According to r2SCAN+rVV10, a free-standing (011) film of 5 cation layers cut from polar orthorhombic (Pca21) HfO2 (polar axis c, bare) (remark: not checked against measurements; the k-mesh can miss a band edge) has an electron affinity (from the bulk band edge, polarization's positive face) of 0.60 eV and an electron affinity (from the bulk band edge, polarization's negative face) of 2.15 eV.
According to r2SCAN+rVV10, a freestanding Hf$_{0.5}$Zr$_{0.5}$O$_{2}$ membrane with (011) faces and 7 cation layers, derived from the antipolar orthorhombic Pbca polymorph (clean slab, Hf and Zr on alternating planes, indexed to a 10.0 × 5.2 × 5.1 Å bulk cell) (remark: not checked against measurements; the k-mesh can miss a band edge) has an electron affinity (from the bulk band edge, face with the higher vacuum level) of 2.49 eV and an electron affinity (from the bulk band edge, face with the lower vacuum level) of 2.45 eV.
At the HSE06 on r2SCAN+rVV10 geometries level, a free-standing (100) film of 6 cation layers cut from polar orthorhombic (Pca21) ZrO2 (polar axis c, with 2 H2O taken up on each face per 26 Å² cell) (remark: not checked against measurements; sensitive to the arrangement of H; the k-mesh can miss a band edge) shows an electron affinity (from the bulk band edge, mean of both faces) of 1.52 eV.